When Ga3 Ru2 (I4/mmm, tetragonal) (uniaxial [100] strain of -0.75%) is calculated with DFT (r2SCAN), the softest optical mode frequency at q = 0 (negative if unstable) is 110.1 cm^-1.

When Ca1 N2 Zr1 (P4/nmm, tetragonal) is calculated with DFT-PBEsol, the softest optical mode frequency at q = 0 (negative if unstable) is -62.33 cm^-1, the mean electronic dielectric constant ε∞ is 7.178 and the mean long-wavelength refractive index is 2.679.

When ZrSnS4 (P2/m) is calculated with r2SCAN+D3(BJ), the softest optical mode frequency at q = 0 (negative if unstable) is 45.18 cm^-1.

When Ag3 Au2 (R-3m, rhombohedral) is calculated with EAM (force field), the softest optical mode frequency at q = 0 (negative if unstable) is 32.21 cm^-1.